We ran transition-state theory on rev-vdW-DF2//r2SCAN+rVV10 on the reaction GaCl3 → GaCl2* + Cl* at a full inhibitor layer of aniline (bound by aniline → C6H6N* + ½ H2; 2.6 per nm²) on bare molybdenum(110) (1.54 nm² slab cell, gas phase at 10 Pa) (remark: not checked against measurements; from a constrained structure, not a true saddle; the inhibitors move aside, over an unknown barrier; with estimated vibrations) and found that its Arrhenius Ea of the reaction from the adsorbed state at 250 °C is 0.63 eV, its log10(k/s⁻¹) from the adsorbed state at 250 °C is 7.0, its lg(k_rev/s⁻¹), T = 250 °C is 10.7 and its log₁₀ of the forward reaction rate per surface site (s⁻¹) at 250 °C, back reaction ignored is 4.2.
When EtNH2 adsorbed on amorphous Al2O3 with 7.2 OH per nm² (molecular adsorption, coverage 0.90 nm⁻²) is calculated with r2SCAN+rVV10 (remark: one small patch, and a learned potential made the glass; the surface is metastable, as it has a lower form), the d_min(N_ads-Al_surf) is 2.03 angstrom, the largest change in carbon-nitrogen bond length on adsorption is 0.021 angstrom and the largest change in carbon-hydrogen bond length on adsorption is -0.010 angstrom.